DFT results

Task: estimate the r2SCAN+rVV10 result for Ni substituting for Cu in ScTiCu4GaAl (P4/mmm) (1 in 16).
Answer: average DOS within approximately ±0.4 eV of the Fermi level 0.314 states/eV per atom

Task: estimate the DFT (PBEsol) result for substitutional Ti on the Sc site (8-fold site) in GaZn2Sc3 (P-3m1) (1 in 18).
Answer: average DOS within approximately ±0.4 eV of the Fermi level 0.728 states/eV per atom

Task: estimate the HSE06 hybrid DFT result for substitutional Pb on the Sn site in BiSn2Pd9 (P4/mmm) (1 in 4).
Answer: average DOS within approximately ±0.4 eV of the Fermi level 0.266 states/eV per atom

Q: What does LAK give for NiPt2Fe (P4/mmm)?
A: The average DOS within approximately ±0.4 eV of the Fermi level is 0.573 states/eV per atom, the spin polarization around the Fermi energy is -57.42 % and the maximum site-projected spin moment is 3.519 Bohr magnetons.